DFT results

Compound, Space group, System, Theory, Remark, Result
NiTiAs, P63/mmc, -, DFT-PBEsol, without LO-TO splitting, highest-frequency Γ mode without LO–TO splitting 318 1/cm
CuRh2Si, P4/mmm, -, DFT-r2SCAN, -, ΔE_f -0.53 eV atom⁻¹
ordered Ba0.5Sr0.5Mg2Ag3, P6/mmm, +3% biaxial strain in the (10-10) plane, PET-OMAD-S (machine-learned potential), -, cell volume per atom 23.4 Å³ per atom
L21 AlPd2Zr, -, -, DFT-HSE06, "doubtful: the k-mesh, or the interpolation on it, may be too coarse", average DOS within approximately ±0.2 eV of the Fermi level 0.544 states/eV per atom
ordered Cd0.25Zn0.5Hg0.25S0.25Te0.75, Amm2, -, evGW0@r2SCAN, -, computed bandgap energy 0.97 eV
ordered Hg0.75Cd0.25S0.5Se0.5, Cmm2, -, DFT-PBEsol, -, ΔE_f -0.30 eV atom⁻¹
CuNiN, P4/nmm, at 12 GPa, LAK, -, average DOS within approximately ±0.2 eV of the Fermi level 0.411 states/eV per atom
TiTa2Ru, Immm, -, optB88-vdW, -, average DOS within approximately ±0.2 eV of the Fermi level 0.607 states/eV per atom; mean Fermi speed 5.008 10⁵ m/s
cubic Laves phase ZrCr2, -, -, PBEsol+DMFT, -, largest screened d-shell local moment in the paramagnetic phase 0.194 μB; largest instantaneous d-electron local moment 2.058 μB; effective mass enhancement 1.240
GaSb3Se4Te2, R3m, +0.8% biaxial strain in the (0001) plane, r2SCAN+rVV10, doubtful: the gap is so narrow that the bands may be crossed or inverted, computed smallest valence-to-conduction band gap at the same k-point 0.480 eV
LaThN2I, P21/m, at 1 GPa, DFT-PBEsol, without LO-TO splitting, highest-frequency Γ mode without LO–TO splitting 601 1/cm
cubic trisilicon tetranitride, -, +1.6% uniaxial strain along [001], DFT (LDA), -, "energy difference ΔE with respect to the unstrained lattice 2.718 meV/atom; σ (uniaxial, tension positive) 7.103 GPa"
Ca3NF3, Pm-3m, -, DFT-HSE06, -, computed smallest valence-to-conduction band gap at the same k-point 3.261 eV
ordered BeHg0.5Zn0.5Te2, P3m1, -, DFT-PBEsol, -, hole effective mass (harmonic mean over directions) 0.241 m_0; G_VRH 24.26 GPa; VRH Young's modulus 62.78 GPa; elastic stiffness coefficient c11 80.82 GPa; elastic stiffness coefficient c12 33.12 GPa
Li2AuBr, Fm-3m, -, vdW-DF3-opt2, -, ΔE_f -0.81 eV atom⁻¹
Mo3ReV4, Fmmm, -, DFT-PBEsol, without LO-TO splitting, highest-frequency Γ mode without LO–TO splitting 315 1/cm